crystal	case	method	tungsten height increase Δh at 162.07 fs [Å]	tungsten height increase Δh at 209.6 fs [Å]	tungsten height increase Δh at 264.87 fs [Å]
H/W(110) at a coverage of 3.5 atoms/nm²	recoil ejection of W from the surface, W given 11.21 eV along the outward surface normal, 10 W-W and 1 W-H bonds to the rest of the surface, Δz = 1.06 Å below the highest atom, 0.85 nm² cell, 0 K, single run	r²SCAN molecular dynamics	3.51	4.01	4.51